Simulation summary

We ran DFT (r2SCAN) on Mo2FePt [P4/mmm] and found that its absorption cross section per particle volume (C_abs/V) for a small sphere immersed in water, 400 to 700 nm is 8.2 μm²/μm³ and its absorption cross section per particle volume (C_abs/V) for a small sphere immersed in water, 700 to 1350 nm is 3.0 μm²/μm³.
When Ba2Ag3Zn4In [P-4m2] is calculated with DFT (r2SCAN), the absorption cross section per particle volume (C_abs/V) for a small sphere immersed in water, 400 to 700 nm is 25 μm²/μm³ and the absorption cross section per particle volume (C_abs/V) for a small sphere immersed in water, 700 to 1350 nm is 4.2 μm²/μm³.
We ran DFT (r2SCAN) on ordered NiGa0.25Al0.75 [P4/mmm] and found that its absorption cross section per particle volume (C_abs/V) for a small sphere immersed in water, 400 to 700 nm is 20 μm²/μm³ and its absorption cross section per particle volume (C_abs/V) for a small sphere immersed in water, 700 to 1350 nm is 10 μm²/μm³.
When LiYPt2Ga2 [P-3m1] is calculated with DFT (r2SCAN), the absorption cross section per particle volume (C_abs/V) for a small sphere immersed in water, 400 to 700 nm is 25 μm²/μm³ and the absorption cross section per particle volume (C_abs/V) for a small sphere immersed in water, 700 to 1350 nm is 5.4 μm²/μm³.
We ran DFT (r2SCAN) on Cu5GaP [P4/mmm] and found that its absorption cross section per particle volume (C_abs/V) for a small sphere immersed in water, 400 to 700 nm is 22 μm²/μm³ and its absorption cross section per particle volume (C_abs/V) for a small sphere immersed in water, 700 to 1350 nm is 5.4 μm²/μm³.
When DyCu2Si2 [I4/mmm] is calculated with DFT (r2SCAN), the absorption cross section per particle volume (C_abs/V) for a small sphere immersed in water, 400 to 700 nm is 15 μm²/μm³ and the absorption cross section per particle volume (C_abs/V) for a small sphere immersed in water, 700 to 1350 nm is 6.4 μm²/μm³.
When K3Ag2Cl7 [I4/mmm] is calculated with r2SCAN+rVV10, the absorption cross section per particle volume (C_abs/V) for a small sphere immersed in water, 400 to 700 nm is 12 μm²/μm³ and the absorption cross section per particle volume (C_abs/V) for a small sphere immersed in water, 700 to 1350 nm is 39 μm²/μm³.
We ran DFT (r2SCAN) on Pt2Ag4Au3 [C2/m] and found that its absorption cross section per particle volume (C_abs/V) for a small sphere immersed in water, 400 to 700 nm is 22 μm²/μm³ and its absorption cross section per particle volume (C_abs/V) for a small sphere immersed in water, 700 to 1350 nm is 4.7 μm²/μm³.